First-principles data

fergusonite lutetium orthoniobate [C2/c], under biaxial strain of +2% in the (001) plane, other dimensions fixed by HSE06+BSE (remark: doubtful) => E_b^exc of the direct-exciton ground state 0.842 eV, lowest dipole-allowed exciton energy 4.793 eV, BSE refractive index at 589 nm 2.215
Ga2Zr3Nb [Fmm2] by HSE06 hybrid DFT (remark: doubtful: it includes the strain energy of another functional's geometry) => formation energy -0.49 eV/atom
ordered SrS0.5Te0.5 [P4/mmm] by r2SCAN+rVV10 => atomic volume 32.6 A^3/atom
CaGe2Te3 [Immm] by DFT (PBEsol) => formation energy -0.56 eV/atom